formula & symmetry & system & theory & vacancy-induced Δμ_tot [μ_B] \\
\hline
Na₆WN₄ & P4₂/nmc & neutral Vac_Na & r2SCAN meta-GGA & 0.00 \\
Pt8Al & I4/mmm & neutral Pt vacancy & r2SCAN meta-GGA & 0.00 \\
Zr₃Pd₃CdAs₂ & Imm2 & neutral Vac_Pd & r2SCAN+rVV10 & 0.00 \\
BeThN₂ & P2₁/c & neutral Vac_N & r2SCAN meta-GGA & 1 \\
BaBi₂S₄ & R3̄m & neutral Vac_Bi & r2SCAN+rVV10 & 1 \\
SrCu7O12 & Im-3 & neutral O vacancy & r2SCAN meta-GGA & 0.00 \\
MnRu₃Ga₄ & R3̄m & neutral Vac_Mn & r2SCAN meta-GGA & -3.68 \\
MgAl30O45 & R3 & neutral Al vacancy & r2SCAN meta-GGA & 1 \\